Computed values

Formula; Space group; Theory; Result
triclinic BaCu2Te2Se6; P-1; r²SCAN+rVV10; "n(Te 5p) per atom summed over filled states 3.8; tellurium 5p band centre (filled states only, valence band top at zero) -3.28 eV; n(Se 4p) per atom summed over filled states 4.6; selenium 4p band centre (filled states only, valence band top at zero) -2.89 eV"
monoclinic La8Al2Si; C2/m; r²SCAN; "distance between the nearest lanthanum and silicon atoms 3.02 angstrom; distance between the nearest lanthanum and aluminum atoms 3.28 angstrom"